When an unsupported 8-cation-layer ZrO2 (201) slab cleaved from the antipolar Pbca phase (indexed on a 10.1 × 5.3 × 5.1 Å cell, with 3 H2O taken up on each face per 75 Å² cell) is calculated with r²SCAN+rVV10 (remark: not checked against measurements; sensitive to the arrangement of H; the k-mesh can miss a band edge), the average bulk-based EA of the two surfaces is 2.44 eV.